DFT results

LaMgSn (space group Pnma) by r²SCAN → V/N 28 Å³/atom
Bi$_{2}$Te$_{3}$O$_{12}$ (space group P-3m1) by r²SCAN → density ρ 5.74 g cm⁻³, energy relative to competing phases 9 meV per atom, atomization energy per atom 3.77 eV per atom
Cr$_{3}$Mo$_{2}$O$_{12}$ (space group Pbcn), (100) surface plane, slab: large by the study of adsorption in HSE06+D4 (starting from r2SCAN's structures) → E$_{ads}$ of OH (HSE06+D4) 1.03 eV
Mo$_{2}$N (space group I4$_{1}$/amd), (001) surface plane by r²SCAN → O adsorption energy (r2SCAN) -0.70 eV, N adsorption energy (r2SCAN) -0.59 eV, r2SCAN adsorption energy of N relative to that of O 0.10 eV